DFT-PBEsol predicts that AgCu5RhTa (P4/mmm) (remark: doubtful: the cells may differ in a second way, such as a distortion that only some of them made, so their differences needn't come from the stated change) has a crystallographic density Dx of 11.13 g/cm3, an average nearest-neighbor distance of 2.597 Å and a mean Ta–neighbor distance (12 nearest neighbors) of 2.656 Å.
DFT-r2SCAN gives C8Hf5TaW2 (P2/m) a crystallographic density Dx of 13.68 g/cm3, an average nearest-neighbor distance of 2.247 Å, a cell parameter a of 5.558 Å, a lattice parameter b of 3.206 Å, a lattice constant c of 10.63 Å and a lattice parameter β (conventional cell) of 100.1 °.
DFT-r2SCAN predicts that Hf2Se4Zr (P1) has a crystallographic density Dx of 8.186 g/cm3, an average nearest-neighbor distance of 2.671 Å, a mean Zr–neighbor distance (6 nearest neighbors) of 2.769 Å and a mean Hf–neighbor distance (6 nearest neighbors) of 2.719 Å.
DFT-PBEsol predicts that NiPt2Zr3 (P2_1/m) has a crystallographic density Dx of 11.18 g/cm3, an average nearest-neighbor distance of 2.719 Å, a cell parameter a of 5.347 Å, a lattice parameter b of 4.239 Å, a lattice constant c of 9.540 Å and a lattice parameter β (conventional cell) of 96.73 °.
DFT-r2SCAN predicts that AuCuHf2Zn8 (Immm) has a crystallographic density Dx of 10.30 g/cm3, an average nearest-neighbor distance of 2.580 Å, a cell parameter a of 4.267 Å, a lattice parameter b of 7.408 Å, a lattice constant c of 11.64 Å and a mean Au–neighbor distance (14 nearest neighbors) of 2.870 Å.
DFT-HSE06 gives F5H3Lu8O8 (R3m) a crystallographic density Dx of 9.120 g/cm3, an average nearest-neighbor distance of 2.249 Å, a cell parameter a of 7.435 Å, a lattice constant c of 18.55 Å, a mean F–neighbor distance (10 nearest neighbors) of 2.516 Å and a mean H–neighbor distance (10 nearest neighbors) of 2.496 Å.
DFT-PBEsol predicts that BiBrCaO2 (P2_1/m) has a crystallographic density Dx of 6.202 g/cm3, an average nearest-neighbor distance of 2.463 Å and a mean Br–neighbor distance (22 nearest neighbors) of 3.685 Å.
DFT-PBEsol predicts that Li2MgS2Se2Zr (P2/m) has a crystallographic density Dx of 3.894 g/cm3, an average nearest-neighbor distance of 2.580 Å, a cell parameter a of 6.458 Å, a lattice parameter b of 3.766 Å, a lattice constant c of 6.519 Å and a lattice parameter β (conventional cell) of 109.0 °.
DFT-PBEsol predicts that Al4CoFeIr4Ni2Zr4 (I-42m) has a crystallographic density Dx of 10.34 g/cm3, an average nearest-neighbor distance of 2.674 Å, a cell parameter a of 6.165 Å, a lattice constant c of 12.45 Å, a mean Co–neighbor distance (8 nearest neighbors) of 2.678 Å and a mean Fe–neighbor distance (8 nearest neighbors) of 2.671 Å.
DFT-r2SCAN gives ordered In3Se0.75S0.25 (R-3m) a crystallographic density Dx of 6.480 g/cm3, an average nearest-neighbor distance of 2.935 Å, a cell parameter a of 7.918 Å, a lattice constant c of 23.31 Å, a mean Se–neighbor distance (6 nearest neighbors) of 2.912 Å and a mean S–neighbor distance (6 nearest neighbors) of 2.855 Å.
DFT-HSE06 predicts that Br3Cl3K2S (Fmm2) has a crystallographic density Dx of 2.881 g/cm3, an average nearest-neighbor distance of 2.641 Å, a cell parameter a of 10.09 Å, a lattice parameter b of 10.22 Å, a lattice constant c of 10.21 Å and a mean nearest-neighbour (NN) separation for chlorine of 2.302 Å.
DFT-HSE06 gives AsGa3In3P5 (Pm) a crystallographic density Dx of 4.410 g/cm3, an average nearest-neighbor distance of 2.426 Å, a cell parameter a of 6.951 Å, a lattice parameter b of 12.21 Å, a lattice constant c of 6.952 Å and a lattice parameter β (conventional cell) of 90.77 °.
DFT-r2SCAN gives ordered Ta0.625Nb0.375Co (Cm) a crystallographic density Dx of 12.17 g/cm3, an average nearest-neighbor distance of 2.526 Å, a cell parameter a of 9.965 Å, a lattice parameter b of 7.864 Å, a lattice constant c of 6.567 Å and a lattice parameter β (conventional cell) of 118.7 °.
DFT-r2SCAN gives IrKSe2 (R-3m) a crystallographic density Dx of 7.046 g/cm3, an average nearest-neighbor distance of 2.711 Å and a mean Se–neighbor distance (3 nearest neighbors) of 2.538 Å.
DFT-r2SCAN predicts that HfMg3MnN6Ti (C2) has a crystallographic density Dx of 6.049 g/cm3, an average nearest-neighbor distance of 2.097 Å, a cell parameter a of 5.257 Å, a lattice parameter b of 9.113 Å, a lattice constant c of 5.315 Å and a lattice parameter β (conventional cell) of 109.1 °.
DFT-PBEsol gives LiNaRaSe4Sn (I-4) a crystallographic density Dx of 5.039 g/cm3, an average nearest-neighbor distance of 2.699 Å, a cell parameter a of 7.348 Å, a lattice constant c of 8.430 Å, a mean Li–neighbor distance (4 nearest neighbors) of 2.571 Å and a mean Na–neighbor distance (4 nearest neighbors) of 2.892 Å.
DFT-r2SCAN gives Ba2CuAg3O4 (C2/m) a crystallographic density Dx of 6.684 g/cm3, an average nearest-neighbor distance of 2.097 Å, a cell parameter a of 11.91 Å, a lattice parameter b of 5.928 Å, a lattice constant c of 5.735 Å and a lattice parameter β (conventional cell) of 117.1 °.
DFT-HSE06 gives Br4ClInK4 (I4/m) a crystallographic density Dx of 2.866 g/cm3, an average nearest-neighbor distance of 3.264 Å, a cell parameter a of 10.46 Å, a lattice constant c of 6.629 Å, a mean Br–neighbor distance (6 nearest neighbors) of 3.327 Å and a mean Cl–neighbor distance (6 nearest neighbors) of 3.249 Å.
DFT-r2SCAN gives AlAu6GaSr4 (Fmm2) a crystallographic density Dx of 8.888 g/cm3, an average nearest-neighbor distance of 2.829 Å, a cell parameter a of 8.152 Å, a lattice parameter b of 9.250 Å, a lattice constant c of 16.14 Å and a mean Ga–neighbor distance (3 nearest neighbors) of 2.593 Å.
DFT-r2SCAN predicts that Pb2S3Sn2Te (P4/mmm) has a crystallographic density Dx of 6.509 g/cm3, an average nearest-neighbor distance of 3.022 Å, a cell parameter a of 6.079 Å, a lattice constant c of 6.044 Å, a mean S–neighbor distance (6 nearest neighbors) of 3.034 Å and a mean Te–neighbor distance (6 nearest neighbors) of 3.034 Å.
DFT-r2SCAN predicts that Ir3WO8 (Immm) has a crystallographic density Dx of 11.17 g/cm3, an average nearest-neighbor distance of 1.965 Å, a cell parameter a of 6.297 Å, a lattice parameter b of 6.442 Å, a lattice constant c of 6.512 Å and a mean Ir–neighbor distance (6 nearest neighbors) of 2.021 Å.
r²SCAN+D3(BJ) gives S4SiSn3Te4 (P1) a crystallographic density Dx of 4.380 g/cm3, an average nearest-neighbor distance of 2.423 Å, a lattice constant c of 8.051 Å, a mean Si–neighbor distance (2 nearest neighbors) of 2.138 Å and a mean Sn–neighbor distance (2 nearest neighbors) of 2.441 Å.
DFT-HSE06 gives Ge3P4RuSn (P1) a crystallographic density Dx of 5.494 g/cm3, an average nearest-neighbor distance of 2.379 Å, a cell parameter a of 5.146 Å, a lattice parameter b of 5.835 Å, a lattice constant c of 6.432 Å and a mean Ge–neighbor distance (4 nearest neighbors) of 2.410 Å.
DFT-PBEsol gives CuEuGa2 (Cmcm) a crystallographic density Dx of 7.860 g/cm3, an average nearest-neighbor distance of 2.615 Å, a cell parameter a of 4.057 Å, a lattice parameter b of 10.90 Å, a lattice constant c of 6.783 Å and a mean Eu–neighbor distance (19 nearest neighbors) of 3.418 Å.
DFT-PBEsol gives Ag4Cs3F12K (P422) a crystallographic density Dx of 5.394 g/cm3, an average nearest-neighbor distance of 2.315 Å, a cell parameter a of 6.241 Å, a lattice constant c of 8.672 Å, a mean Cs–neighbor distance (12 nearest neighbors) of 3.119 Å and a mean K–neighbor distance (12 nearest neighbors) of 3.058 Å.
DFT-r2SCAN gives C3Lu4NY4 (C2/m) a crystallographic density Dx of 7.213 g/cm3, an average nearest-neighbor distance of 2.414 Å, a cell parameter a of 12.20 Å, a lattice parameter b of 7.066 Å, a lattice constant c of 7.200 Å and a lattice parameter β (conventional cell) of 124.9 °.
DFT-r2SCAN predicts that Sc6AlGaO (F-43m) has a crystallographic density Dx of 3.746 g/cm3, an average nearest-neighbor distance of 2.386 Å, a cell parameter a of 8.786 Å, a mean Ga–neighbor distance (12 nearest neighbors) of 3.106 Å and a mean Al–neighbor distance (12 nearest neighbors) of 3.106 Å.
DFT-PBEsol gives Br6LaPu (P-3) a crystallographic density Dx of 6.126 g/cm3, an average nearest-neighbor distance of 3.001 Å, a cell parameter a of 7.857 Å, a lattice constant c of 8.745 Å, a mean Pu–neighbor distance (9 nearest neighbors) of 3.024 Å and a mean La–neighbor distance (9 nearest neighbors) of 3.079 Å.
DFT-r2SCAN gives AsAu3H3La3P2 (R3) a crystallographic density Dx of 8.761 g/cm3, an average nearest-neighbor distance of 2.157 Å, a cell parameter a of 7.422 Å, a lattice constant c of 13.68 Å, a mean As–neighbor distance (3 nearest neighbors) of 2.662 Å and a mean P–neighbor distance (3 nearest neighbors) of 2.488 Å.
DFT-PBEsol gives Ag7Au2PdSn2 (Cm) a crystallographic density Dx of 11.84 g/cm3, an average nearest-neighbor distance of 2.842 Å, a cell parameter a of 6.136 Å, a lattice parameter b of 9.255 Å, a lattice constant c of 7.536 Å and a lattice parameter β (conventional cell) of 101.9 °.
DFT-r2SCAN predicts that NiPdTl12 (I4/mmm) has a crystallographic density Dx of 11.36 g/cm3, an average nearest-neighbor distance of 2.970 Å, a mean Pd–neighbor distance (8 nearest neighbors) of 2.899 Å and a mean Ni–neighbor distance (8 nearest neighbors) of 2.817 Å.
DFT-r2SCAN gives ordered ScTe0.75Se0.25 (Pm-3m) a crystallographic density Dx of 5.455 g/cm3, an average nearest-neighbor distance of 2.901 Å, a cell parameter a of 5.802 Å, a mean Se–neighbor distance (6 nearest neighbors) of 2.901 Å and a mean Te–neighbor distance (6 nearest neighbors) of 2.901 Å.